{"formula": "c-boron monoarsenide", "case": "substitutional F on the As site, charge state -1, 1 unpaired electron, off-center F, free-carrier scattering neglected, defect concentration 1×10²⁰ cm⁻³", "xc": "r2SCAN + T-matrix and Boltzmann transport", "remark": "this method missed its lab check on dopants that give free carriers; leaves out scattering by the defect's spin or reorientation", "lattice thermal conductivity at 300 K (with only the defect's mass change) [W/(m K)]": 239, "lattice thermal conductivity at 300 K (with only the defect's force-constant change) [W/(m K)]": 99.6}
{"formula": "alpha-Al2O3", "sg": "R-3c", "case": "Co on Al's site, charge -1, 3 unpaired electrons, no free-carrier scattering, 1e20 defects/cm³, averaged over directions", "xc": "HSE06 (partly with r2SCAN force constants) + T-matrix and Boltzmann transport", "remark": "the same calculation in r2SCAN missed its lab check on dopants that give free carriers; the defect's scattering is probably a little low; leaves out scattering by the defect's spin or reorientation", "lattice thermal conductivity at 300 K (free paths limited by boundaries to 20 nm) [W/(m K)]": 11.3, "lattice thermal conductivity at 300 K (free paths limited by boundaries to 100 nm) [W/(m K)]": 18.0, "lattice thermal conductivity at 300 K (free paths limited by boundaries to 1000 nm) [W/(m K)]": 26.3}